Relaxed structures from a DFT study of these cases:
- an O vacancy with added H near the interface of amorphous HfO2 on amorphous Al2O3
- an O vacancy near the interface of amorphous HfO2 on amorphous Al2O3

They can include metastable forms and reference structures, such as a clean host or a free molecule. Learned potentials proposed many of the starting structures, and made any amorphous part.

A periodic cell (Al52HHf40O157, charge +1), relaxed in r2SCAN:
250
Lattice="11 0 0 0 11 0 0 0 23.3476" pbc="T T T"
Al 3.297 7.135 0.056
O 0.734 4.487 0.156
Hf 0.029 6.526 0.272
Hf 1.17 9.476 0.336
Hf 4.692 2.248 0.445
O 2.402 0.14 0.542
O 9.653 3.053 0.514
O 3.747 5.432 0.559
O 7.051 7.212 0.633
Hf 8.156 1.802 0.78
Hf 7.999 8.911 1.046
Hf 4.466 9.966 1.014
O 9.977 8.187 1.148
O 1.68 7.587 1.251
O 4.386 7.816 1.37
O 8.57 10.947 1.454
O 7.465 4.959 1.61
O 0.96 1.914 1.673
O 6.288 9.808 1.778
Hf 5.357 5.818 1.865
O 4.393 1.097 2.024
O 5.054 3.729 1.962
O 10.171 5.602 2.028
Hf 0.023 3.73 2.142
O 0.804 9.897 2.331
O 7.034 1.744 2.587
O 3.367 9.899 2.713
Hf 2.327 0.727 2.753
O 1.642 4.374 2.993
Hf 10.551 8.444 3.124
Hf 2.821 7.977 3.163
O 8.412 9.036 3.15
O 3.834 6.267 3.325
Hf 7.365 10.882 3.346
Hf 8.434 5.276 3.354
O 6.562 6.436 3.506
O 9.535 3.48 3.565
Hf 5.314 2.615 3.652
O 1.038 7.279 3.866
O 3.454 1.897 4.118
O 9.406 7.003 4.167
O 8.957 0.55 4.45
O 1.248 0.862 4.425
O 7.077 3.95 4.354
Hf 2.655 4.972 4.523
O 4.556 4.239 4.605
O 6.232 9.71 4.588
Hf 7.46 7.933 4.733
O 10.7 9.19 5.015
Hf 8.403 2.495 5.07
O 3.23 8.432 5.07
O 6.472 1.546 5.165
Hf 10.745 0.149 5.479
O 1.816 3.506 5.6
Hf 5.835 5.504 5.659
O 7.842 6.012 5.669
Hf 10.903 7.207 5.933
O 5.732 7.518 5.867
Hf 4.699 9.326 5.988
O 4.166 0.282 6.094
Hf 2.637 1.667 6.088
O 1.663 6.057 6.051
O 10.254 2.034 6.183
O 10.318 5.192 6.154
O 8.347 8.814 6.208
O 1.44 0.096 6.804
O 4.037 5.544 6.821
O 4.332 2.851 6.932
O 8.217 3.289 6.88
Hf 5.663 1.332 7.194
Hf 0.831 4.295 7.206
O 1.123 8.245 7.274
Hf 8.589 5.212 7.439
O 9.946 10.637 7.443
O 7.78 0.941 7.587
O 6.468 5.1 7.572
Hf 2.824 6.955 7.611
O 5.919 10.19 7.645
O 9.722 7.112 7.713
Hf 7.96 9.946 7.673
O 1.656 2.506 7.87
O 3.789 8.751 7.894
Hf 9.508 1.891 8.111
Hf 0.715 9.981 8.3
O 10.17 3.905 8.418
Hf 4.857 4.262 8.503
O 1.546 5.662 8.589
O 3.97 0.929 8.734
O 6.005 2.556 8.802
O 0.013 0.887 9.394
O 3.996 6.253 9.376
O 8.447 9.188 9.431
Hf 4.424 10.053 9.39
O 8.531 5.624 9.48
Hf 2.269 1.817 9.664
O 3.29 3.656 9.706
Hf 9.567 7.426 9.696
O 2.173 10.446 9.693
O 0.163 8.704 9.855
O 8.971 2.331 10.069
O 5.858 8.558 10.089
O 6.058 0.09 10.308
O 0.885 3.757 10.476
Hf 9.675 4.204 10.574
Hf 2.232 5.335 10.571
O 5.755 4.093 10.69
Hf 5.6 2.046 10.752
O 2.222 7.367 10.956
O 10.539 6.141 11.06
Hf 4.481 7.365 11.057
Hf 7.312 9.685 11.079
O 3.765 9.316 11.225
Hf 10.225 1.049 11.334
O 3.76 1.591 11.297
Hf 1.632 9.238 11.317
O 1.349 1.495 11.611
O 8.3 0.346 11.746
O 8.7 7.955 11.684
Al 6.508 4.872 12.02
O 3.777 5.679 11.989
O 6.23 6.622 11.989
O 8.281 4.564 12.054
O 10.953 10.242 12.054
O 10.342 2.945 12.244
Al 1.074 3.292 12.216
Al 10.059 7.039 12.527
O 6.413 2.03 12.647
O 1.51 5.024 12.696
Al 2.777 1.199 12.757
Al 7.395 7.414 13.033
H 0.375 7.824 13.017
O 6.817 9.139 12.974
O 2.086 10.384 13.199
Al 8.052 1.307 13.324
O 2.267 2.818 13.491
Al 2.921 6.068 13.539
O 9.806 0.79 13.63
O 4.205 0.547 13.67
O 8.84 6.463 13.714
O 6.55 4.566 13.802
O 3.494 7.965 13.792
Al 0.271 10.677 13.861
Al 8.326 4.529 13.954
Al 5.582 1.485 14.139
Al 3.53 9.899 14.232
O 8.566 2.793 14.268
O 6.969 0.418 14.515
O 4.389 5.694 14.554
Al 6.751 9.65 14.688
Al 10.195 2.13 14.842
Al 1.627 3.98 14.786
O 6.626 7.334 14.752
O 0.828 1.147 14.905
Al 4.788 7.43 14.985
O 10.851 3.864 15.138
O 1.998 5.717 15.097
Al 5.447 4.482 15.153
O 5.055 9.393 15.223
O 10.759 9.598 15.167
O 5.232 2.7 15.398
O 8.182 9.13 15.594
O 8.404 5.134 15.77
Al 8.186 7.227 15.814
O 2.984 10.678 15.77
Al 2.136 1.224 16.082
O 2.397 3.071 16.071
O 9.962 7.034 16.195
O 9.617 1.203 16.263
Al 9.285 10.382 16.324
Al 10.253 5.17 16.392
Al 0.032 8.417 16.478
O 4.2 7.252 16.659
Al 2.316 6.209 16.819
O 5.848 4.833 16.886
Al 4.261 10.22 17.006
O 1.588 7.865 17.145
Al 5.507 2.288 17.176
Al 7.636 4.62 17.329
O 0.73 5.438 17.332
O 5.294 0.606 17.351
O 7.232 2.795 17.369
O 7.337 7.08 17.43
Al 8.521 1.623 17.544
O 10.34 9.679 17.598
O 7.995 10.949 17.575
O 2.483 1.439 17.783
Al 2.554 3.288 17.84
Al 5.579 7.519 17.751
O 9.576 4.327 17.89
O 3.182 5.089 17.937
O 5.49 9.237 17.934
O 2.926 9.994 18.233
O 4.417 3.074 18.42
Al 4.901 4.898 18.466
Al 6.787 10.237 18.614
Al 2.069 8.582 18.695
O 1.142 3.47 18.948
Al 0.156 4.987 19.008
O 9.139 2.002 19.124
O 7.61 5.079 19.067
O 5.304 6.526 19.15
Al 7.975 6.945 19.233
Al 10.66 10.323 19.224
Al 2.657 0.432 19.295
O 7.59 8.841 19.435
O 9.691 6.86 19.495
O 0.828 0.57 19.587
Al 8.804 3.792 19.576
O 0.634 8.93 19.673
O 1.084 6.199 19.981
O 3.025 7.867 19.963
O 6.662 0.388 20.061
Al 0.965 2.249 20.211
O 2.724 1.952 20.302
O 5.321 4.397 20.279
Al 3.947 3.171 20.432
O 9.41 10.721 20.376
Al 8.234 1.225 20.501
O 10.244 4.192 20.536
Al 10.963 7.505 20.469
O 3.747 10.598 20.566
O 7.805 2.987 20.831
Al 2.659 6.27 20.806
Al 5.71 6.069 20.975
O 7.241 6.971 20.969
O 2.956 4.498 21.159
Al 7.226 8.712 21.151
Al 3.959 8.838 21.158
Al 5.265 0.26 21.263
O 5.051 2.205 21.442
O 5.643 9.347 21.528
Al 6.372 3.459 21.635
O 4.312 6.939 21.732
O 0.463 2.39 21.922
Al 9.523 10.588 22.123
O 0.051 8.058 22.183
O 8.458 0.977 22.288
Al 10.364 3.855 22.346
O 6.397 5.072 22.393
O 8.352 9.274 22.413
O 1.927 6.338 22.467
O 9.426 5.518 22.731
O 3.091 8.93 22.806
Al 2.496 4.542 22.936
O 0.06 10.922 22.876
O 5.144 0.35 23.048
Al 1.338 1.532 23.285
O 6.612 2.708 23.297
O 2.822 2.775 23.259
Al 7.757 5.695 23.343

A periodic cell (Al52HHf40O157, charge -1), relaxed in r2SCAN:
250
Lattice="11 0 0 0 11 0 0 0 23.3476" pbc="T T T"
Al 3.313 7.173 0.01
O 0.761 4.531 0.144
Hf 0.053 6.568 0.253
Hf 1.199 9.515 0.337
Hf 4.707 2.323 0.445
O 2.422 0.185 0.507
O 9.675 3.093 0.508
O 3.762 5.468 0.522
O 7.123 7.275 0.625
Hf 8.173 1.855 0.816
Hf 4.524 10.006 0.955
Hf 8.068 8.961 1.109
O 1.754 7.616 1.151
O 10.05 8.238 1.163
O 4.432 7.841 1.314
O 8.597 10.994 1.472
O 7.484 4.986 1.583
O 0.996 1.962 1.654
O 6.309 9.843 1.814
Hf 5.36 5.843 1.858
O 4.399 1.172 1.996
O 5.067 3.782 1.955
O 10.195 5.657 2.013
Hf 0.075 3.782 2.157
O 0.886 9.864 2.34
O 7.038 1.775 2.6
O 3.433 9.954 2.618
Hf 2.344 0.743 2.735
O 1.646 4.432 3.038
Hf 2.901 8.018 3.056
Hf 10.665 8.332 3.167
O 8.425 9.049 3.185
Hf 8.43 5.277 3.328
O 3.907 6.3 3.318
Hf 7.357 10.913 3.397
O 9.537 3.494 3.527
O 6.61 6.487 3.483
Hf 5.28 2.653 3.669
O 1.197 7.186 3.687
O 3.481 1.831 4.125
O 9.409 6.963 4.189
O 7.08 3.994 4.337
O 1.209 0.932 4.368
O 8.942 0.596 4.471
O 4.497 4.249 4.617
Hf 2.582 5.198 4.613
Hf 7.448 7.936 4.753
O 6.371 9.765 4.779
O 3.209 8.581 4.924
O 10.747 9.193 4.956
O 6.432 1.569 5.13
Hf 8.357 2.54 5.069
Hf 10.752 0.15 5.434
O 1.89 3.532 5.539
Hf 5.691 5.562 5.682
O 7.713 6.07 5.798
O 5.721 7.591 5.851
O 1.272 6.057 6.042
O 4.163 0.268 6.087
Hf 2.627 1.658 6.082
O 9.998 5.097 6.148
Hf 10.451 7.191 6.144
Hf 4.604 9.281 6.063
O 10.268 2.131 6.162
O 8.596 8.565 6.253
O 3.771 5.889 6.461
O 1.418 0.057 6.715
O 8.054 3.192 6.923
O 4.325 2.829 7.005
Hf 0.584 4.088 6.975
Hf 5.608 1.23 7.232
O 0.884 8.237 7.273
O 9.893 10.672 7.37
O 7.686 0.825 7.478
O 6.231 5.055 7.574
Hf 8.395 5.122 7.55
Hf 7.912 9.838 7.581
Hf 2.456 6.921 7.673
O 5.856 10.097 7.71
O 1.606 2.416 7.802
O 3.627 8.684 7.849
O 9.622 6.895 7.949
Hf 9.396 1.779 8.069
Hf 0.694 10.005 8.293
O 10.041 3.772 8.419
O 1.51 5.215 8.356
Hf 4.811 4.057 8.641
O 3.863 0.779 8.695
O 5.963 2.384 8.938
O 0.022 0.869 9.334
O 3.972 5.985 9.293
O 8.319 9.287 9.366
Hf 4.235 9.886 9.449
O 8.37 5.438 9.586
Hf 2.155 1.73 9.651
O 3.162 3.55 9.692
O 1.755 7.244 9.836
O 10.803 8.952 9.751
O 2.107 10.321 9.756
O 8.814 2.088 9.967
Hf 9.602 7.31 10
O 5.767 8.438 10.038
Hf 1.996 5.238 10.319
O 0.836 3.549 10.502
Hf 9.538 3.97 10.51
O 5.786 10.923 10.498
O 5.567 4.019 10.796
Hf 5.547 1.89 10.867
O 10.658 5.745 10.921
Hf 4.608 7.041 10.891
O 3.516 8.742 11.117
Hf 7.229 9.586 11.055
Hf 1.329 8.786 11.238
Hf 10.196 0.762 11.256
O 3.666 1.533 11.257
O 8.317 7.811 11.43
O 1.253 1.341 11.636
H 10.707 7.794 11.69
O 8.251 0.237 11.785
O 3.171 5.944 11.956
O 10.135 2.615 12.096
O 8.236 4.354 12.05
Al 6.516 4.685 12.082
O 6.171 6.436 12.069
O 10.965 10.075 12.145
Al 0.854 3.078 12.23
Al 2.734 1.146 12.741
O 6.471 2.084 12.671
Al 10.864 6.317 12.715
Al 7.525 7.286 12.971
O 6.869 9.045 13.01
O 0.676 4.705 13.059
Al 8.152 1.319 13.312
O 2.126 10.455 13.296
O 2.237 2.833 13.377
O 9.089 6.285 13.507
O 4.295 0.583 13.596
Al 2.736 6.589 13.604
O 9.824 0.694 13.726
O 6.597 4.534 13.877
Al 0.346 10.648 13.89
Al 8.399 4.521 13.96
O 3.573 8.173 13.986
Al 5.64 1.524 14.161
O 8.648 2.787 14.307
Al 3.593 9.996 14.27
O 4.389 5.824 14.446
O 7.031 0.462 14.512
Al 1.535 4.059 14.653
O 6.768 7.254 14.746
Al 6.846 9.697 14.658
O 0.861 1.178 14.935
Al 10.229 2.088 14.932
Al 4.916 7.486 14.998
Al 5.386 4.567 15.128
O 1.986 5.793 15.076
O 10.825 9.62 15.237
O 10.848 3.792 15.342
O 5.198 9.474 15.312
O 5.228 2.741 15.408
O 8.227 9.16 15.626
O 8.44 5.181 15.794
O 3.141 10.85 15.782
Al 8.21 7.283 15.889
Al 2.208 1.348 16.042
O 2.423 3.192 15.988
O 9.979 7.057 16.22
O 9.67 1.198 16.355
Al 10.264 5.17 16.422
Al 9.336 10.396 16.354
Al 0.059 8.426 16.508
O 4.299 7.292 16.66
Al 2.311 6.246 16.801
O 5.855 4.867 16.873
Al 4.359 10.298 17.013
O 1.635 7.907 17.15
Al 5.529 2.36 17.182
Al 7.644 4.654 17.322
O 0.748 5.493 17.345
O 5.364 0.68 17.448
O 7.265 2.838 17.376
O 7.353 7.16 17.479
Al 8.532 1.641 17.58
O 10.347 9.666 17.648
O 8.023 10.967 17.611
O 2.515 1.55 17.752
Al 2.55 3.388 17.776
Al 5.605 7.597 17.792
O 9.61 4.381 17.943
O 3.206 5.162 17.918
O 5.497 9.302 18.032
O 2.951 10.071 18.192
O 4.429 3.15 18.419
Al 4.922 4.964 18.456
Al 2.116 8.655 18.681
Al 6.815 10.294 18.666
O 1.179 3.532 18.947
Al 0.176 5.035 19.015
O 9.155 2.055 19.148
O 7.626 5.133 19.061
Al 2.695 0.507 19.249
O 5.325 6.575 19.167
Al 10.693 10.368 19.241
Al 7.999 7.003 19.26
O 0.861 0.63 19.545
O 9.715 6.927 19.512
O 7.617 8.896 19.491
Al 8.83 3.852 19.586
O 0.696 8.993 19.691
O 3.074 7.923 19.932
O 1.116 6.263 19.951
O 6.71 0.447 20.1
Al 1.003 2.299 20.196
O 2.756 1.99 20.298
O 5.363 4.443 20.272
Al 3.982 3.215 20.39
O 9.458 10.782 20.404
Al 8.275 1.286 20.538
O 10.276 4.251 20.544
Al 0.004 7.563 20.462
O 3.8 10.652 20.526
Al 2.695 6.318 20.765
O 7.848 3.056 20.859
Al 5.733 6.106 20.977
O 7.266 7.008 20.993
O 2.988 4.543 21.112
Al 3.992 8.897 21.135
Al 7.252 8.75 21.206
Al 5.293 0.33 21.261
O 5.08 2.259 21.418
Al 6.396 3.508 21.642
O 5.666 9.395 21.564
O 4.334 6.981 21.709
O 0.483 2.429 21.903
O 0.066 8.102 22.173
Al 9.54 10.638 22.152
O 8.48 1.029 22.315
Al 10.381 3.892 22.352
O 6.406 5.12 22.403
O 1.947 6.365 22.411
O 8.385 9.323 22.447
O 9.447 5.56 22.721
O 3.121 8.982 22.765
Al 2.513 4.586 22.893
O 0.079 10.969 22.89
O 5.189 0.426 23.037
O 2.839 2.824 23.221
Al 1.359 1.575 23.27
O 6.635 2.752 23.297
Al 7.781 5.752 23.333

A periodic cell (Al52HHf40O157, charge +3), relaxed in r2SCAN:
250
Lattice="11 0 0 0 11 0 0 0 23.3476" pbc="T T T"
Al 3.318 7.145 0.012
O 0.765 4.501 0.143
Hf 0.07 6.533 0.228
Hf 1.212 9.458 0.297
Hf 4.703 2.287 0.441
O 2.446 0.134 0.546
O 9.675 3.092 0.502
O 3.761 5.438 0.527
O 7.114 7.266 0.639
Hf 8.185 1.846 0.812
Hf 4.5 9.98 0.988
O 10.052 8.204 1.133
Hf 8.078 8.942 1.06
O 1.772 7.581 1.151
O 4.416 7.814 1.339
O 7.48 4.972 1.531
O 8.577 10.984 1.504
O 0.96 1.902 1.623
Hf 5.365 5.813 1.805
O 6.306 9.802 1.793
O 5.066 3.757 1.946
O 4.407 1.137 2.019
O 10.194 5.618 2.004
Hf 0.054 3.719 2.109
O 0.914 9.801 2.335
Hf 2.295 0.671 2.695
O 7.053 1.784 2.654
O 3.475 9.909 2.739
O 1.668 4.359 2.957
Hf 2.879 7.971 3.055
Hf 10.662 8.278 3.117
Hf 8.441 5.245 3.234
O 8.418 9.008 3.152
O 3.912 6.268 3.336
Hf 7.332 10.878 3.309
O 9.508 3.459 3.507
O 6.606 6.429 3.484
Hf 5.204 2.612 3.633
O 1.168 7.097 3.613
O 3.369 1.827 4.062
O 9.381 6.918 4.173
O 1.1 0.908 4.312
O 7.046 4.03 4.335
O 8.841 0.587 4.496
Hf 2.508 5.144 4.505
O 4.433 4.211 4.588
Hf 7.416 7.927 4.684
O 6.352 9.757 4.757
O 10.707 9.158 4.909
Hf 8.278 2.545 5.018
O 3.073 8.328 5.054
O 6.324 1.633 5.183
Hf 10.641 0.108 5.353
O 1.748 3.501 5.497
Hf 5.704 5.545 5.526
O 5.646 7.548 5.739
O 7.701 6.098 5.849
Hf 2.498 1.605 5.936
O 1.204 6.073 5.94
Hf 4.546 9.253 5.943
O 4.051 0.217 5.992
Hf 10.337 7.157 6.09
O 10.189 2.099 6.219
O 9.943 5.053 6.233
O 8.549 8.56 6.2
O 3.787 5.651 6.625
O 1.306 0.035 6.665
O 4.088 2.746 6.805
O 8.022 3.196 6.902
Hf 0.513 3.996 6.964
Hf 5.477 1.242 7.137
O 0.714 8.271 7.242
O 9.741 10.672 7.302
Hf 2.358 7.006 7.432
O 7.51 0.809 7.538
O 6.184 5.01 7.492
Hf 8.296 5.114 7.538
Hf 7.79 9.818 7.484
O 5.751 10.02 7.619
O 3.606 8.643 7.768
O 1.567 2.343 7.851
O 9.495 6.888 7.928
Hf 9.214 1.757 8.048
Hf 4.478 4.214 8.181
O 1.574 5.175 8.224
Hf 0.528 10.063 8.196
O 10.023 3.665 8.52
O 3.86 0.68 8.581
O 5.653 2.599 8.742
O 8.216 9.167 9.273
Hf 4.273 9.829 9.319
O 10.67 0.828 9.363
Hf 2.418 1.671 9.545
O 4.071 5.932 9.471
O 1.812 7.251 9.516
O 3.096 3.592 9.691
O 8.464 5.505 9.742
O 2.014 10.294 9.657
O 10.734 9.026 9.789
O 8.172 2.369 9.861
Hf 9.375 7.478 9.867
O 5.742 8.41 10.047
Hf 2.08 5.301 10.146
O 5.886 10.991 10.286
Hf 9.358 3.823 10.432
Hf 5.904 2.094 10.686
O 0.521 4.187 10.749
O 5.877 4.071 11.033
Hf 4.622 7.085 10.96
Hf 1.387 8.639 10.958
O 3.472 8.764 11.012
Hf 7.188 9.671 11.009
O 3.934 1.659 11.172
Hf 10.453 0.449 11.325
O 1.397 1.528 11.446
O 10.795 6.971 11.358
O 8.231 7.844 11.478
O 8.487 0.112 11.676
O 10.056 2.461 11.898
O 2.787 6.25 12.036
Al 0.713 3.1 12.123
Al 6.717 4.896 12.238
O 6.121 6.552 12.241
O 0.298 9.86 12.195
O 8.627 4.864 12.414
Al 2.946 1.331 12.633
O 6.783 1.989 12.605
H 0.962 5.533 12.736
Al 9.902 6.247 12.694
O 6.754 9.268 12.977
Al 7.367 7.578 13.069
Al 8.346 1.178 13.237
O 0.227 5.088 13.188
O 2.036 3.087 13.312
O 2.317 10.748 13.278
O 10.092 0.604 13.638
O 4.435 0.79 13.613
Al 3.073 6.51 13.776
O 6.666 4.446 13.948
O 8.885 7.016 13.877
O 3.59 8.217 13.983
Al 0.626 10.58 13.967
Al 5.877 1.597 14.121
Al 8.382 4.246 14.228
O 8.807 2.603 14.283
Al 3.709 10.178 14.263
O 7.201 0.458 14.534
O 4.554 5.853 14.474
Al 6.885 9.723 14.719
Al 1.577 4.033 14.824
O 6.697 7.53 14.819
Al 10.365 1.971 14.996
O 2.068 5.783 15.04
O 0.363 9.265 15.018
O 0.951 1.136 15.077
Al 4.931 7.66 15.086
Al 5.451 4.544 15.23
O 5.206 9.576 15.304
O 10.896 3.734 15.364
O 5.382 2.727 15.456
O 8.345 9.233 15.637
Al 8.376 7.335 15.729
O 8.542 5.115 15.762
O 3.246 10.907 15.81
O 2.567 3.182 16.014
Al 2.313 1.345 16.128
O 10.08 7.023 16.278
O 9.657 1.168 16.381
Al 10.347 5.18 16.463
Al 0.186 8.402 16.474
Al 9.193 10.441 16.583
O 4.314 7.287 16.685
O 5.914 4.933 16.911
Al 2.417 6.253 16.858
Al 4.402 10.312 17.055
Al 5.629 2.332 17.25
O 1.706 7.856 17.218
O 0.877 5.403 17.308
O 7.336 2.924 17.409
Al 7.708 4.825 17.387
O 7.481 7.041 17.4
O 5.464 0.648 17.577
Al 8.592 1.737 17.641
O 10.456 9.709 17.551
O 8.04 0.057 17.767
O 2.626 1.561 17.811
Al 2.65 3.39 17.835
Al 5.714 7.543 17.768
O 5.576 9.256 17.934
O 9.652 4.463 17.972
O 3.296 5.155 17.962
O 3.007 10.071 18.207
O 4.517 3.142 18.441
Al 5.004 4.95 18.523
Al 2.184 8.648 18.709
Al 6.747 10.346 18.703
O 1.237 3.511 18.953
Al 0.257 5.012 19.022
O 7.664 5.158 19.147
O 9.23 2.113 19.197
O 5.429 6.583 19.18
Al 10.753 10.368 19.215
Al 2.747 0.494 19.293
Al 8.036 7.022 19.297
O 0.909 0.63 19.526
O 9.738 7.002 19.538
O 7.57 8.883 19.466
Al 8.869 3.894 19.642
O 0.744 9.003 19.676
O 1.161 6.275 19.921
O 3.13 7.906 19.951
O 6.74 0.451 20.167
Al 1.037 2.283 20.203
O 2.79 1.975 20.341
O 5.386 4.443 20.305
Al 4.011 3.202 20.437
O 9.497 10.779 20.367
Al 0.056 7.578 20.458
O 3.843 10.632 20.546
Al 8.319 1.297 20.558
O 10.339 4.287 20.55
Al 2.725 6.301 20.772
O 7.898 3.07 20.912
Al 5.774 6.113 21.006
O 3.003 4.526 21.122
O 7.316 7.013 21.059
Al 7.277 8.762 21.2
Al 4.033 8.874 21.161
Al 5.322 0.313 21.306
O 5.105 2.251 21.462
O 5.697 9.384 21.599
Al 6.423 3.5 21.675
O 4.359 6.964 21.734
O 0.481 2.406 21.894
Al 9.598 10.628 22.113
O 0.132 8.112 22.176
O 8.543 1.015 22.329
Al 10.397 3.873 22.337
O 6.399 5.111 22.431
O 1.952 6.336 22.408
O 8.435 9.323 22.427
O 9.465 5.557 22.71
O 3.135 8.96 22.777
Al 2.515 4.549 22.894
O 0.133 10.957 22.868
O 5.186 0.394 23.075
Al 1.357 1.523 23.245
O 2.833 2.782 23.225
O 6.643 2.727 23.324
Al 7.794 5.777 23.284
